DFT results

When the reaction N-AlMeCl* + H → N-AlCl(CH2)* + H2 (hydrogen abstraction by a radical; following N-H* + AlMe2Cl → N-AlMeCl* + CH4; the grafted Al is bonded to one N and one NH2 of the surface) on NH2/H-terminated AlN(10-10) (one NH2 per surface Al, one H per surface N) (cell area 0.93 nm²) is calculated with rev-vdW-DF2//r2SCAN+rVV10 (remark: not checked against measurements), the energy barrier relative to the adsorbed reactants is 0.23 eV, the ΔETS (vs. separated reactants) is 0.02 eV, the E(TS) − E(adsorbed products) is 0.37 eV and the overall barrier for reaction and desorption, taken as the largest uphill energy difference from any earlier to any later state is 0.23 eV.
We ran RPBE//r2SCAN+rVV10 on the ligand transfer F* + AlCl(CH3)2 → Cl* + AlF(CH3)2, which hands Cl to a top Al atom (originally bonded to 2 O and 2 F) on fluorinated α-Al2O3(0001) with 10.2 F/nm² (1.37 nm² supercell) (remark: r2SCAN+rVV10 missed its lab check on barriers; a higher saddle may lie on the way; a lower path may exist; the starting site has a lower form) and found that its activation barrier relative to the adsorbed state is 0.22 eV, its ΔETS (relative to the separated reactants) is -0.54 eV, its reverse reaction barrier with the products still adsorbed is 0.24 eV and its effective barrier including desorption, defined as the largest rise from any state to a later state is 0.82 eV.
When the reaction O-H* + VOCl3 → O-VOCl2* + HCl (first ligand exchange) on α-cristobalite SiO2(101) with 4.9 single Si-OH groups per nm² (1.63 nm² supercell) is calculated with RPBE//r2SCAN+rVV10 (remark: r2SCAN+rVV10 missed its lab check on barriers), the activation barrier relative to the adsorbed state is 0.46 eV, the energy of the transition state above the separated reactants is 0.89 eV, the reverse activation barrier measured from the adsorbed final state is 0.75 eV and the energetic span of the reaction path, desorption included (largest rise from any state to a later one) is 0.89 eV.
We ran rev-vdW-DF2//r2SCAN+rVV10 on the etch step *MoO + *F → MoOF(g) (the Mo is an adatom, and takes F from the terrace) on Mo(110) with 3.6×10¹⁴ F/cm² on its terrace (1.12 nm² supercell) (remark: not checked against measurements) and found that its energy barrier is 0.30 eV and its reverse reaction barrier with the products still adsorbed is 0.58 eV.
We ran optB88-vdW//r2SCAN+rVV10 on the reaction Ru(EtCp)2 → C14H17Ru* + H* (by C-H scission; Ru(EtCp)2 = bis(ethylcyclopentadienyl)ruthenium) on clean Cu(111) (surface cell area 0.88 nm²) (remark: r2SCAN+rVV10 missed its lab check on barriers; crowded by its periodic images) and found that its activation energy from the adsorbed state is 1.33 eV and its saddle-point energy relative to the isolated reactants is 0.17 eV.
When the reaction O-H* + HfCp2Me2 → O-Hf(C5H5)Me2* + CpH (HfCp2Me2 = bis(cyclopentadienyl)dimethylhafnium) on amorphous WO3 slab with a surface OH density of 4.1 per nm², modeling the native oxide on tungsten (surface cell area 1.46 nm²) is calculated with optB88-vdW//r2SCAN+rVV10 (remark: r2SCAN+rVV10 missed its lab check on barriers; a higher saddle may lie on the way; an unconfirmed saddle; one patch of a glass that a learned potential made), the activation energy from the adsorbed state is 1.17 eV and the saddle-point energy relative to the isolated reactants is 0.07 eV.
When the reaction O-H* + Ru(tmm)(CO)3 → O-Ru(CO)3(tmm·H)* (Ru(tmm)(CO)3 = tricarbonyl(trimethylenemethane)ruthenium) on disordered RuO2 layer on Ru(0001), with 3.8 OH per nm² (a model of ruthenium's native oxide) (surface cell area 1.57 nm²) is calculated with rev-vdW-DF2//r2SCAN+rVV10 (remark: r2SCAN+rVV10 missed its lab check on barriers; a lower path may exist; includes a change of the surface's moments; its electronic state is in doubt; one patch of a glass that a learned potential made; the adsorbed molecule has a nearly broken bond), the activation energy from the adsorbed state is 0.70 eV.
We ran RPBE//r2SCAN+rVV10 on the etch step SF6(g) → 3 F (each on 1 Si) + SF3 (near the surface, with no covalent bond to it), where the SF3 is held as a cation (SF6 breaking its S-F bond) on clean CoSi2(111) surface terminated by a Si-Co-Si trilayer (1.10 nm² supercell) (remark: not checked against measurements) and found that its activation barrier relative to the adsorbed state is 0.60 eV, its ΔETS (relative to the separated reactants) is 0.68 eV, its reverse reaction barrier is 4.06 eV and its largest cumulative energy rise between any state and a later one on the reaction pathway is 0.68 eV.
When the reaction SiMe2(NMe2)2 → SiMe2(NMe2)* + NMe2* (SiMe2(NMe2)2 = bis(dimethylamino)dimethylsilane) on clean W(110) (surface cell area 1.13 nm²) is calculated with optB88-vdW//r2SCAN+rVV10 (remark: r2SCAN+rVV10 missed its lab check on barriers; crowded by its periodic images), the activation energy from the adsorbed state is 0.38 eV and the saddle-point energy relative to the isolated reactants is -1.23 eV.
When the reaction Cl* + H* → HCl(g) (recombinative desorption) at the two atoms of one dimer (Si-Cl and Si-H) on Si(001)-2×1 with H background coverage around the reaction site and one P surface atom at the nearest like site not bonded to that site (P site unoccupied by H, 2.36 nm² periodic cell) is calculated with RPBE//r2SCAN+rVV10 (remark: r2SCAN+rVV10 missed its lab check on barriers; a bare dimer is flat rather than buckled in some state; a lower path may exist; no saddle was found), the activation energy Ea is 2.49 eV and the energetic span of the reaction path, desorption included (largest rise from any state to a later one) is 2.65 eV.
When the etch step H2O2(g) → H2O (near the surface, with no covalent bond to it) + O (on the site's own Si and its neighbour Si), with the surface's Si-Si parted (the first reaction of H2O2 near the Si-H end group's bond of (*Si)2(*SiH)SiH) on Si(100)-(2×1) passivated with one H per dimer atom (two per dimer) (1.18 nm² supercell) is calculated with r2SCAN+rVV10 (remark: this method missed its lab check on barriers; another bond may react more easily), the activation barrier relative to the adsorbed state is 0.83 eV, the ΔETS (relative to the separated reactants) is 0.53 eV, the reverse reaction barrier is 5.93 eV and the largest cumulative energy rise between any state and a later one on the reaction pathway is 0.83 eV.
We ran rev-vdW-DF2//r2SCAN+rVV10 on the reaction O-H* + Ru(tmm)(CO)3 → O-Ru(CO)3(tmm·H)* (Ru(tmm)(CO)3 = tricarbonyl(trimethylenemethane)ruthenium) at a full inhibitor layer of (dimethylamino)trimethylsilane (bound by SiMe3(NMe2) + H* → SiC3H9* + C2H7N; 2.7 per nm²), less one molecule per cell, on a-MoO3 surface (4.1 OH nm⁻²) representing the native oxide of molybdenum (surface cell area 1.46 nm²) (remark: not checked against measurements; a structure isn't fully relaxed; from a constrained structure, not a true saddle; one patch of a glass that a learned potential made) and found that its activation energy from the adsorbed state is 0.79 eV.
When the reaction N-H* + ZrCp(NMe2)3 → N-Zr(NMe2)3* + CpH (ZrCp(NMe2)3 = (cyclopentadienyl)tris(dimethylamido)zirconium) on amorphous Si3N4 with surface densities of 4.3 NH2 and 4.3 NH per nm² (surface cell area 1.16 nm²) is calculated with optB88-vdW//r2SCAN+rVV10 (remark: r2SCAN+rVV10 missed its lab check on barriers; its edge-sharing tetrahedra may be unusually reactive; one patch of a glass that a learned potential made; the slab has a lower form), the activation energy from the adsorbed state is 1.45 eV and the saddle-point energy relative to the isolated reactants is 0.15 eV.
We ran HSE06-D3(BJ)//r2SCAN+rVV10 on the reaction Br* + H* → HBr(g) (recombinative desorption) at the two atoms of one dimer (Si-Br and Ge-H) on 2×1-reconstructed Si(001), otherwise H-terminated (2.36 nm² supercell) (remark: r2SCAN+rVV10 missed its lab check on barriers; no saddle was found) and found that its activation energy Ea is 2.78 eV.
We ran optB88-vdW//r2SCAN+rVV10 on the reaction C4H9S* → C4H8 + S* + H* at a full inhibitor layer of butanethiol (bound by BuSH + OH* → C4H9S* + H2O; 3.0 per nm²) on hydroxylated monoclinic ZrO2(-111), with 4.5 bridging OH per nm² (1.33 nm² cell) (remark: r2SCAN+rVV10 missed its lab check on layers' densities and losses) and found that its reaction barrier is 2.31 eV, its ΔEr (products adsorbed on the surface) is 1.78 eV, its energy change of reaction, with the gaseous product released from the surface is 2.47 eV and its product desorption energy is 0.69 eV.
We ran rev-vdW-DF2//r2SCAN+rVV10 on the reaction NH2* → NH* + H* (decomposition of an adsorbed fragment; the group's H moves to a surface C atom that is two bonds from its site) at two neighbouring top atoms (C-NH2 and bare C) on otherwise H-covered 4H-SiC(000-1) (0.98 nm² cell) (remark: r2SCAN+rVV10 missed its lab check on barriers) and found that its activation energy Ea is 1.01 eV and its Ea,rev is 1.37 eV.